We ran LDA on a thin film exposing the (100) face of Pd4Au4Ag (~8 Å thick, indexed on the ordered crystal's axes, outermost Au replaced by Cu) and found that its theoretical bandgap is 0.00 eV.